Q: What does DFT-r2SCAN give for the zirconium vanadium carbide Zr2V2C3 (C2/m, no. 12)?
A: The density is 6.12 g/cm³, the energy above competing phases is 4 meV/atom, the cohesive energy is 7.04 eV/atom and the states at Fermi level is 0.40 per eV per atom.

Q: What does DFT-r2SCAN give for the copper mercury selenide CuHg3Se4 (I-42m, no. 121)?
A: The density is 7.60 g/cm³, the energy above competing phases is 27 meV/atom and the states at Fermi level is 0.43 per eV per atom.

Task: estimate the r2SCAN+rVV10 result for Ga4Se3S (P21/m) (temperature: 300).
Answer: lattice thermal conductivity along c at 300 K by the Boltzmann equation in r2SCAN 1.74 W/(m K)

Task: estimate the DFT-r2SCAN result for the (112) facet of scandium iridium germanide ScIrGe (Pnma, no. 62).
Answer: surface energy 1.70 J/m²

Task: estimate the DFT-r2SCAN result for Fe3Al13 (R3c).
Answer: density 3.77 g/cm³, energy above competing phases 15 meV/atom, cohesive energy 3.95 eV/atom and states at Fermi level 0.42 per eV per atom

Task: estimate the perturbation theory (r2SCAN) result for cobalt antimony sulfide (CoSbS) (P213, no. 198).
Answer: electronic permittivity, as AMSET was given it 20.7

Q: What does DFT-r2SCAN give for intermetallic Mn3Cu13 (Im-3m, no. 229)?
A: The density is 8.47 g/cm³, the energy above competing phases is 40 meV/atom, the cohesive energy is 3.76 eV/atom and the states at Fermi level is 0.40 per eV per atom.

Q: What does DFT-r2SCAN give for B-type scandium oxide (C2/m, no. 12)?
A: The shear modulus is 85 GPa and the Young's modulus is 221 GPa.
Experiment gives Sc2O3 (Ia-3) a Young's modulus of 241.24 GPa (ceramic, transparent, low porosity). Experiment gives Sc2O3 (cubic, Ia-3) a shear modulus of 90 GPa (293 K).

Q: What does DFT-HSE06 give for Au2GaAlO4 (P-3m1)?
A: The theoretical band gap is 1.35 eV.

Q: What does DFT-PBEsol give for tin triphosphide (SnP3) (R-3m, no. 166)?
A: The energy of formation is -0.05 eV per atom.

Task: estimate the DFT-r2SCAN result for Sr3Si6O9N4 (P3, no. 143).
Answer: energy of formation -2.63 eV per atom

Q: What does DFT-r2SCAN give for Ba3Zn2Sb4 (C2/m)?
A: The bulk modulus is 35 GPa.

Task: estimate the optB86b-vdW result for HgSbP (P3m1, no. 156).
Answer: volume 24.7 Å³ per atom

Task: estimate the DFT-r2SCAN result for Zn2Ge3O8 (P4332, no. 212).
Answer: lattice thermal conductivity in its best direction at 300 K by the Boltzmann equation in r2SCAN 10.97 W/(m K)

Q: What does r2SCAN+rVV10 give for the (110) surface of MgCdZn2Te4 (I-42m)?
A: The surface energy is 0.42 J/m².

Q: What does phonons alone in PBEsol, with the spins held in order, at 300 K give for Cu2MnTi3Se8 (R-3m)?
A: The phonon-limited mean free path of electrons at 300 K is 3.0 nm and the phonon-limited resistivity at 300 K is 134.04 μΩ cm.